First-principles data

LaLuO3 [P63/mmc], at 4 GPa; PBEsol; ρ 7.801 g/cm3; average nearest-neighbor distance 2.194 angstrom; min. NN distance for Lu 2.135 angstrom